DFT results

An isolated sheet of ordered SnSSe0.5Te0.5 (space group Pm, #6) (1L) was studied in r²SCAN+D3(BJ), where its cleavage energy E_cl equals 0.30 J m⁻².